Calculated properties

Q: What does DFT-PBEsol give for Cu3Rh2Pt (P3m1) (on the lattice of Ru3Rh2Pt)?
A: The total magnetic moment per atom is 0.1 μB per atom.

Task: estimate the GAM result for MoCo8 (I4/mmm, no. 139) (remark: doubtful).
Answer: total magnetic moment per atom 1.2 μB per atom

Q: What does DFT (LDA) give for MnCu4In (F-43m) (+3% uniaxial strain along [110])?
A: The total magnetic moment per atom is 0.7 μB per atom.

Q: What does DFT (r2SCAN) give for Co2NiZnN (P4/mmm, no. 123)?
A: The total magnetic moment per atom is 0.6 μB per atom.